Calculations on the (010) surface of InSn5 [Cmmm] (21.6 Å film) with GGA-PBEsol yield a work function of 4.11 eV.
Calculations on a neutral H interstitial in Cd3Zn5Se8 [Pmm2] (32-atom cell) with GGA-PBEsol (remark: doubtful: the moment doesn't fit the electron count, so bands are partly filled on this k-mesh) yield a net spin moment of the cell of 0.875 μB and a largest spin moment on one atom of 0.340 μB.
With SCAN+rVV10, we obtain for orthorhombic SrAu$_{2}$SiSe$_{4}$ [I222, #23] (remark: doubtful: it includes the strain energy of another functional's geometry) an energy of formation of -0.77 eV per atom.
With GAM, we obtain for Cu3Ag3Sn2 [Pmm2] a density of states within about 0.4 eV of the Fermi level of 0.254 states/eV per atom.
Calculations on Si substituting for Ag in L12 Pt3Ag [Pm-3m] (1 in 8) with r²SCAN yield a substitution energy of -1.06 eV.
Calculations on a neutral Co-on-Zn antisite (site 1 of 4) in Co2AgZn9 [P4/mmm] (48-atom cell, from the pure elements) with PET-OMat-S (machine-learned potential) yield a defect formation energy of 0.49 eV.
With PET-OMat-S (machine-learned potential), we obtain for P substituting for Te (PTe) (site 2 of 3) in monoclinic Ba$_{2}$GaTe$_{4}$ [P2$_{1}$/m, #11] (on 1 of 16 sublattice sites) (remark: doubtful: the cells may differ in a second way, such as a distortion that only some of them made, so their differences needn't come from the stated change) a substitution energy of 1.56 eV.
Calculations on a (101) thin film of Mg$_{5}$PdAg$_{4}$ (thickness ≈ 13 Å, indexed as {510} in the underlying cubic cell) with vdW-DF2 yield a density of states within about 0.2 eV of the Fermi level of 0.333 states/eV per atom.
Calculations on the (010) surface of monoclinic Zr$_{2}$CoSi$_{2}$ [C2/m, #12] (slab thickness = 7.7 Å) with HSE yield a density of states within about 0.2 eV of the Fermi level of 0.498 states/eV per atom.
Calculations on monoclinic Al$_{5}$P$_{4}$Sb [C2/m, #12] with r²SCAN yield a calculated band gap of 0.00 eV.
With GGA-PBEsol, we obtain for YCuOSe [P4/nmm] a lowest optical phonon at the zone centre (negative if imaginary) of 62.65 cm⁻¹.
Calculations on P substituting for N (PN) in baddeleyite-type TaNO (on 1 of 16 sublattice sites) with HSE yield a lattice constant a of 5.003 Å, a lattice constant b of 5.061 Å, a lattice constant c of 5.215 Å, a mean distance from the doped site to its 4 nearest neighbours of 2.365 Å and a change in volume per atom of 2.293 %.
With GGA-PBEsol, we obtain for Ru substituting for Co (site 3 of 4) in Rh3Co4 [R3m] (25% Ru) (remark: doubtful: two programs disagree under PBEsol) a net spin moment of the cell of 4.855 μB.
With TM, we obtain for the neutral Pd vacancy (VPd) in orthorhombic La$_{2}$PdSi$_{3}$ [Fmmm, #69] (supercell size: 24 atoms, reference: pure elements) (remark: doubtful: it includes the strain energy of another functional's geometry) a defect formation energy of 2.25 eV.
Calculations on Na2LiLu3Rh3Sb3 [Imm2] with WC (remark: doubtful: it includes the strain energy of another functional's geometry) yield an energy of formation of -0.65 eV per atom.
Calculations on neutral antisite Mn on the Sb sublattice (MnSb) in monoclinic Hf$_{5}$MnSb$_{2}$ [C2/c, #15] (supercell size: 32 atoms) with r²SCAN (remark: doubtful) yield a net spin moment of the cell of 7.918 μB.
With r²SCAN, we obtain for tetragonal Mg$_{2}$ZrPt$_{9}$ [P4/mmm, #123] a lattice constant a of 3.967 Å and a lattice constant c of 11.83 Å.
With SevenNet-l3i5 (machine-learned potential), we obtain for orthorhombic AuCu$_{4}$Mg$_{3}$Zn [Fmm2, #42] a transverse speed of sound in a polycrystal of 1.771 km/s and an elastic Debye temperature of 241.0 K.
Calculations on tetragonal Mg$_{2}$Cd$_{2}$S$_{2}$TeSe [P4/mmm, #123] with GGA-PBEsol yield an energy of mixing from MgCdSSe and MgCdSTe in the P4/mmm structure of 17.10 meV/atom.
Calculations on trigonal HgGaTeI [P3m1, #156] with PET-OMat-S+D3(BJ) (machine-learned potential) yield an energy of formation of -0.39 eV per atom.
Calculations on a neutral Sc-on-Pt antisite (site 2 of 2) in ScPt2Zn [I-4m2] (36-atom cell) with DFT-LDA yield a density of states within about 0.4 eV of the Fermi level of 0.363 states/eV per atom.
Calculations on the (101) surface of Sc5Co4Cu [P4/mmm] (12.0 Å film) with r²SCAN yield a mean distance to the nearest neighbour of 2.603 Å, a distance between the film's outermost nuclei of 11.19 Å and a shortest distance between two atoms of 2.445 Å.
With r²SCAN+rVV10, we obtain for tetragonal TiTa$_{2}$Ru$_{5}$Al$_{2}$ [P4/mmm, #123] (remark: doubtful: it includes the strain energy of another functional's geometry) an energy of formation of -0.70 eV per atom.
Calculations on tetragonal Zr$_{2}$NbRh [P4/mmm, #123] with r²SCAN yield a density of states within about 0.2 eV of the Fermi level of 0.969 states/eV per atom and a mean Fermi velocity of 3.547 10⁵ m/s.
With GGA-PBEsol, we obtain for the neutral vanadium vacancy (Vac$_{\mathrm{V}}$) in rhombohedral SrNi$_{2}$V$_{2}$O$_{8}$ [R-3, #148] (supercell size: 52 atoms) a net spin moment of the cell of 0.997 μB and a largest spin moment on one atom of 1.279 μB.
With r²SCAN+SOC, we obtain for hexagonal ScPdGa [P-6m2, #187] a calculated band gap of 0.00 eV.
Calculations on a neutral W interstitial in WSi4C5 [R3m] (40-atom cell) with GGA-PBEsol yield a density of states within about 0.4 eV of the Fermi level of 0.168 states/eV per atom.
With r²SCAN, we obtain for Nb substituting for Mo (NbMo) (site 2 of 2) in α-nickel molybdate (25% Nb doping) a lattice constant a of 9.548 Å, a lattice constant b of 8.619 Å, a lattice constant c of 7.699 Å, a mean distance from the doped site to its 4 nearest neighbours of 1.899 Å and a change in volume per atom of -0.710 %.
Calculations on the (10-10) surface of hexagonal Ti$_{3}$ZnN [P6$_{3}$/mmc, #194] (slab thickness = 4.9 Å) with r²SCAN yield a mean distance to the nearest neighbour of 2.182 Å, a distance between the film's outermost nuclei of 3.249 Å and a shortest distance between two atoms of 2.031 Å.
Calculations on the (11-20) surface of trigonal HgZn$_{3}$STe$_{3}$ [P3m1, #156] (slab thickness = 4.2 Å) with BEEF-vdW yield an ionization potential of 5.81 eV.
With HSE, we obtain for a (11-20) film of NaAcTe2 (about 9 Å thick ({110} on the underlying cubic axes), with La for the outermost Ac) an electron affinity of 2.79 eV.
With PET-OMat-S (machine-learned potential), we obtain for the (110) surface of CrPt5 [P4/mmm] (5.7 Å film) a surface energy of 2.06 J/m².